| formula | space group | functional | heat of formation [eV/atom] | experimental value |
|---|---|---|---|---|
| MoTcCH | P3m1 | DFT (r2SCAN) | 0.17 | - |
| LaOsIrSi2 | I-4m2 | r²SCAN+rVV10 | -0.96 | - |
| Sc3TiS4 | Pm-3m | DFT (r2SCAN) | -1.96 | - |
| CaSnO3 | Pnma | DFT (r2SCAN) | -2.50 | - |
| LiSi2N3 | Cmc2_1 | BEEF-vdW | -1.11 | - |
| YGaI | P-3m1 | r²SCAN+rVV10 | -1.23 | - |
| SrTe | F-43m | hybrid DFT (HSE06) | -1.67 | - |
| NiAs-type NiBi | P63/mmc | DFT-PBEsol | -0.05 | formation enthalpy = -1.85 kcal/mol (298 K) |
| ThSe | Fm-3m | DFT (r2SCAN) | -1.72 | - |
| CaBiBr2 | P-3m1 | rev-vdW-DF2 | -1.55 | - |
| BaSrO2 | R-3m | DFT (r2SCAN) | -2.85 | - |
| VO2F | P2_1 | DFT (r2SCAN) | -2.63 | - |
| HgZrO3 | R-3c | DFT (r2SCAN) | -2.31 | - |
| LaTeBr | Pmmn | r²SCAN+D4 | -2.00 | - |
| Pd2GeSiSe2 | Pc | r²SCAN+rVV10 | -0.46 | - |
| Ge2BrF3 | P-3m1 | r²SCAN+rVV10 | -1.76 | - |
| ScV3O9 | R32 | DFT (r2SCAN) | -2.76 | - |
| SnIr2Se3 | P2_1 | DFT (r2SCAN) | -0.37 | - |
| RhIrO4 | P2_1/c | DFT-PBEsol | -0.91 | - |
| Li2ZnMo2N4 | P-3m1 | DFT (r2SCAN) | -0.62 | - |
| LiOH·H2O | C2/m | r²SCAN+D4 | -1.38 | formation enthalpy = -188.77 kcal/mol for LiOH(H2O) (single crystal, 298 K) |
| MoPdPt | Imm2 | DFT (r2SCAN) | -0.26 | - |
| Na2PtAsP | Cmcm | DFT-PBE | -0.40 | - |
| ZrBeSi | P6_3/mmc | DFT (r2SCAN) | -0.79 | - |
| LiMgCd | Pnma | DFT (r2SCAN) | -0.17 | - |
| Ti4CN3 | Pm-3m | DFT (r2SCAN) | -1.73 | - |
| CaO | - | r²SCAN+rVV10 | -3.28 | formation enthalpy = -634.9 kJ/mol (cubic, 298 K) |
| MgGa2 | Imma | DFT (r2SCAN) | -0.11 | MgGa2 (phase not stated): formation enthalpy = -27.72 kJ/mol (derived from measured fusion and liquid mixing enthalpies, fusion and mixing calorimetry) |
| Sc2TcCo | Fm-3m | DFT (r2SCAN) | -0.14 | - |
| Cs2LiLaI6 | P2_1/c | r²SCAN+rVV10 | -1.71 | - |
| Sc2CCl | P6_3/mmc | DFT (r2SCAN) | -1.40 | - |
| Cu3GaSe4 | P-4m2 | DFT-PBEsol | -0.27 | - |